crystal; system; method; remark; result
otherwise hydrogen-terminated Si(001) 2x1 surface with non-rebonded SB-type steps; reaction NH3(g) → NH2* + H* (dissociative adsorption) at two neighbouring atoms of a step's edge (bare Si and bare Si), 4.73 nm² simulation cell; RPBE//r²SCAN+rVV10; not checked against measurements; "binding energy before reaction (negative if bound) -0.97 eV; E(product) − E(separated reactants) -1.92 eV"
α-cristobalite SiO2(101) surface with a single-silanol density of 4.9 nm⁻²; "reaction O-TaCl4* + NH3 → O-TaCl3(NH2)* + HCl (co-reactant's ligand exchange; following O-H* + TaCl5 → O-TaCl4* + HCl; the grafted Ta is bonded to one O and one OH of the surface), 1.63 nm² simulation cell"; HSE06-D3(BJ)//r²SCAN+rVV10; not checked against measurements; "binding energy before reaction (negative if bound) -1.54 eV; energy of reaction between isolated reactants and isolated products 0.40 eV; energy of reaction from isolated reactants to isolated products, at the best site identified 0.37 eV; reaction energy ΔE, separated reactants → adsorbed products (before desorption) 0.02 eV; desorption energy of the gas-phase product 0.38 eV"